{"formula": "Ti6Ru7Al16", "sg": "Fm-3m, #225", "case": "point defect V_Al (q = 0) (13-fold site), 29-atom supercell, referenced to the pure elements", "xc": "LDA", "remark": "doubtful: it includes the strain energy of another functional's geometry", "E_form [eV]": 2.64}
{"formula": "YAgZrS4", "sg": "Imma", "xc": "r2SCAN", "onset of the high-absorption region (α ≥ 10/μm) [eV]": 2.402, "optical reflectance for 589 nm light [%]": 28.40, "index of refraction at 589 nm": 3.266, "optical constant k at λ = 589 nm": 0.215, "index of refraction at 193 nm": 2.181, "optical constant k at λ = 193 nm": 1.609}
{"formula": "cubic Laves phase LaIr2", "xc": "HSE06", "computed bandgap energy [eV]": 0.00, "experiment": "band gap 0 eV (a metal, no gap)"}
{"formula": "Na2MoO4", "sg": "Fddd, #70", "xc": "r2SCAN", "unit-cell edge length a [angstrom]": 6.388, "b-axis lattice constant [angstrom]": 10.33, "cell length c [angstrom]": 12.66}
{"formula": "Al4CO4", "sg": "Cmc21, #36", "case": "point defect Pd_Al (site 2 of 3), substitution level 1/24", "xc": "PBEsol", "net spin magnetic moment per cell [Bohr magnetons]": 1, "highest spin moment of any atom [Bohr magnetons]": 0.485}
{"formula": "W2CrTeO12", "sg": "P1, #1", "case": "point defect V_O (q = 0) (site 10 of 12), supercell size: 32 atoms", "xc": "HSE06", "computed largest gap near EF [eV]": 2.417, "computed highest occupied to lowest unoccupied eigenvalue gap [eV]": 2.417}
{"formula": "PtSTe", "sg": "Cm", "xc": "r2SCAN+D3(BJ)", "bulk elastic modulus [GPa]": 46}
{"formula": "LiF2H", "sg": "R-3m, #166", "case": "(10-10) surface, 4.3 Å slab", "xc": "HSE06", "specific surface energy [J m-2]": 0.54}
{"formula": "tetragonal perovskite SrRuO3", "sg": "I4/mcm, #140", "case": "point defect Hf_Sr, substitution level 1/8", "xc": "HSE06", "density of electronic states g(E) within roughly 0.4 eV on either side of the Fermi level [states/eV per atom]": 0.088, "spin polarisation near the Fermi level [%]": -99.96, "net spin magnetic moment per cell [Bohr magnetons]": 14, "highest spin moment of any atom [Bohr magnetons]": 1.144}
{"formula": "ordered Zr0.4Ti0.6N", "sg": "Immm, #71", "case": "(010) surface, 4.4 Å slab", "xc": "LDA", "remark": "doubtful", "density of electronic states g(E) within roughly 0.2 eV on either side of the Fermi level [states/eV per atom]": 0.494}
{"formula": "ordered NiGa0.8Al0.2", "sg": "P4/mmm, #123", "xc": "PBEsol", "ΔHf [eV per atom]": -0.47}
{"formula": "PtAg3", "sg": "Pm-3m, #221", "case": "point defect Co_Pt, substitution level 1/8", "xc": "r2SCAN", "remark": "doubtful", "density of electronic states g(E) within roughly 0.4 eV on either side of the Fermi level [states/eV per atom]": 0.280, "spin polarisation near the Fermi level [%]": -6.48}
{"formula": "Al", "case": "(10-11) slab, roughly 11 Å in thickness, outermost Al sites occupied by In", "xc": "PBEsol", "mean NN distance [angstrom]": 2.817, "thickness d from the bottommost to the topmost atom [angstrom]": 10.13, "substituent–host NN distance in the slab [angstrom]": 2.894}
{"formula": "Zr2Ag4Zn3", "sg": "Fmmm, #69", "case": "(001) surface, 13.4 Å slab", "xc": "r2SCAN", "WF [eV]": 4.52}
{"formula": "UFeAs2", "sg": "P4/nmm, #129", "xc": "PBEsol", "mean atomic volume [A^3/atom]": 16.6}
{"formula": "BaIrNiCu", "sg": "R3m, #160", "case": "(11-20) surface, 8.4 Å slab", "xc": "PBEsol", "mean NN distance [angstrom]": 2.525, "slab thickness between the outermost nuclei [angstrom]": 6.544, "minimum atomic pair distance r_min [angstrom]": 2.356}
{"formula": "B2 PdCu", "sg": "Pm-3m", "case": "Mo substituting for Pd, 1 in 16", "xc": "r2SCAN", "remark": "doubtful", "net spin magnetic moment per cell [Bohr magnetons]": 2.731, "highest spin moment of any atom [Bohr magnetons]": 1.533}
{"formula": "Fe4Co5", "sg": "I4/mmm, #139", "case": "(100) surface, 8.4 Å slab", "xc": "r2SCAN+rVV10", "specific surface energy [J m-2]": 3.07}
{"formula": "CuHg2AlSe4", "sg": "Pmn21", "xc": "r2SCAN", "mean atomic volume [A^3/atom]": 25.3}
{"formula": "Ti2IrRh9", "sg": "P4/mmm", "case": "neutral Ti vacancy, 48-atom cell", "xc": "HISS", "density of electronic states g(E) within roughly 0.4 eV on either side of the Fermi level [states/eV per atom]": 0.540}
{"formula": "TiMnO4", "sg": "I-4m2, #119", "xc": "HSE06", "computed largest gap near EF [eV]": 1.535, "computed highest occupied to lowest unoccupied eigenvalue gap [eV]": 1.535, "highest spin moment of any atom [Bohr magnetons]": 2.956}
{"formula": "HfIrCoAl", "sg": "F-43m, #216", "case": "(110) surface, 4.3 Å slab", "xc": "HSE06", "remark": "doubtful", "WF [eV]": 3.97}
{"formula": "ZrMnPt2", "sg": "P4/mmm, #123", "case": "point defect Pt_Zr (q = 0), 32-atom supercell, referenced to the pure elements", "xc": "r2SCAN", "E_form [eV]": 1.06}
{"formula": "ordered Hg0.4Zn0.6S0.6Se0.4", "sg": "R3m, #160", "case": "point defect Zn_i (q = 0), supercell size: 40 atoms", "xc": "PBEsol+U", "net spin magnetic moment per cell [Bohr magnetons]": 0.000, "highest spin moment of any atom [Bohr magnetons]": 0.000}
{"formula": "Mg4In3", "sg": "P63/m, #176", "xc": "r2SCAN", "unit-cell edge length a [angstrom]": 8.368, "cell length c [angstrom]": 5.305}
{"formula": "In2AlPAs2", "sg": "P-3m1, #164", "xc": "r2SCAN", "unit-cell edge length a [angstrom]": 3.870, "cell length c [angstrom]": 9.549, "crystal density [g/cm³]": 5.865, "mean NN distance [angstrom]": 2.687, "minimum atomic pair distance r_min [angstrom]": 2.647}
{"formula": "EuRu2P2", "sg": "I4/mmm", "case": "Cu substituting for Ru, 1 in 10", "xc": "r2SCAN", "remark": "doubtful: it relaxed to a cell whose proportions differ from the given one's by over 8%", "substitution energy [eV]": 1.65}
{"formula": "BaLa2Zn3", "sg": "P4/mmm, #123", "case": "(110) surface, 5.3 Å slab", "xc": "PBEsol", "specific surface energy [J m-2]": 0.78}
{"formula": "Hf2TiIrO8", "case": "(010) film, about 10 Å thick ({110} on the underlying tetragonal axes), with Se for the outermost O", "xc": "r2SCAN", "WF [eV]": 5.56}
{"formula": "HfPtS2Se2", "sg": "P-3m1", "case": "neutral Pt-on-Se antisite, 24-atom cell", "xc": "evGW0@r2SCAN", "computed largest gap near EF [eV]": 1.002, "computed highest occupied to lowest unoccupied eigenvalue gap [eV]": 1.002}
{"formula": "BaAl2Ti2O8", "sg": "P-3", "xc": "r2SCAN+D3(BJ)", "remark": "doubtful", "harmonic mean of the directional hole effective masses [m₀]": 3.780}
{"formula": "TiSn4S9Se", "sg": "P1", "xc": "LDA", "computed highest occupied to lowest unoccupied eigenvalue gap [eV]": 0.000}